DFT results

DFT-HSE06 run on near-interface V_Si under pseudomorphic Ge on the (001) face of Si, Si side of interface 1, 2.1 Å in, site bound to 4 Si (remark: one site in one model; one charge is only metastable; the defect moves or rebonds away from this site; a nearby site is lower; this method missed its lab check) finished: energy of the -1/-2 charge transition level above the valence-band maximum of germanium = 0.20 eV, trap level depth E_c − E_t for the -1/-2 transition, relative to E_c of germanium = 0.24 eV, energy of the -1/-2 charge transition level above the valence-band maximum of silicon = 1.17 eV, trap level depth E_c − E_t for the -1/-2 transition, relative to E_c of silicon = -0.04 eV
TASK run on regular Ge-Ge bond with added NH near the interface of nitrided GeO2 on Ge(001), 1.1 Å deep in Ge, measured from interface 2 (remark: one site in one model; a metastable level in HSE06; a lower structure may be missing; a nearby site is lower; a lower state of another sort isn't counted; its rebonding leaves an atom further out short of a bond; the same calculation in HSE06 missed its lab check) finished: energy of the +2/+1 charge transition level above the valence-band maximum of germanium = 0.01 eV
TASK run on germanium dangling bond with three germanium neighbors after chlorine addition, close to the interface of HfO2 with Ge(001), in the germanium, 0.4 Å away from interface 1 with HfO2, top (001) face (remark: one site in one model; one charge is only metastable; a lower structure may be missing; the passivant also bonds to other atoms; the same calculation in HSE06 missed its lab check) finished: energy of the +2/0 charge transition level above the valence-band maximum of germanium = -0.89 eV
TASK run on interstitial hydrogen near the interface between Al2O3 and Ge(001), 0.5 Å into the amorphous Al2O3 from interface 2, the lower (001) face of Ge against Al2O3, bonded to 1 O at charge +1, bonded to 1 O at charge -1 (remark: one site in one model; one charge is only metastable; the H stays a proton, with its electrons on the stack's own atoms; not converged with the cell's size; the same calculation in HSE06 missed its lab check) finished: energy of the 0/-1 charge transition level above the valence-band maximum of germanium = -0.19 eV